First-principles data

- Fe3Sn (space group #225), NSP calculation: DFT (PBEsol) (remark: doubtful) density of states within about 0.4 eV of the Fermi level 2.484 states/eV per atom
- Mn3PtNi8 (space group #123), +1.2% isotropic strain within the (001) plane: DFT (PBE) density of states within about 0.4 eV of the Fermi level 1.013 states/eV per atom, spin polarisation near the Fermi level -1.78 %, largest spin moment on one atom 3.404 μB, energy relative to the unstrained cell 2.285 meV/atom, mean in-plane stress, positive in tension 2.656 GPa
- Nb5P6 (space group #193), +0.75% isotropic strain within the (0001) plane: DFT (PBE) density of states within about 0.4 eV of the Fermi level 0.456 states/eV per atom
- TaAlN2 (space group #174): DFT (PBEsol) density of states within about 0.4 eV of the Fermi level 0.209 states/eV per atom
- Hf2VSnSe8 (space group #164), shear strain of +3% between the [11-20] and [1-100] directions: PBE+D3(BJ) density of states within about 0.4 eV of the Fermi level 0.310 states/eV per atom, spin polarisation near the Fermi level 56.97 %, largest spin moment on one atom 1.354 μB, energy relative to the unstrained cell 2.461 meV/atom, shear stress 1.181 GPa
- HfVO4 (space group #113): r2SCAN meta-GGA density of states within about 0.4 eV of the Fermi level 0.346 states/eV per atom, spin polarisation near the Fermi level 99.99 %, largest spin moment on one atom 1.082 μB
- Y10Ge3Si3 (space group #189), -1.5% axial strain in the [0001] direction: DFT (PBE) (remark: doubtful: the average over energy may be far from the value at the Fermi level itself, and can even change the other way) density of states within about 0.4 eV of the Fermi level 0.657 states/eV per atom
- Mo3ReS6Se2 (space group #156): optB86b-vdW density of states within about 0.4 eV of the Fermi level 0.252 states/eV per atom
- RuPtCu2Al8 (space group #21), -2.25% isotropic strain within the (001) plane: DFT (PBE) density of states within about 0.4 eV of the Fermi level 0.408 states/eV per atom
- Chevrel-phase Mo6PbS8, +2.4% isotropic strain within the (0001) plane: DFT-LDA (remark: doubtful) density of states within about 0.4 eV of the Fermi level 0.502 states/eV per atom
- Pt7NiGeSi7 (space group #6), +2.4% axial strain in the [010] direction: r2SCAN+rVV10 density of states within about 0.4 eV of the Fermi level 0.247 states/eV per atom, energy relative to the unstrained cell 3.977 meV/atom, uniaxial stress, positive in tension 3.638 GPa
- AgSe (space group #15): SCAN density of states within about 0.4 eV of the Fermi level 0.391 states/eV per atom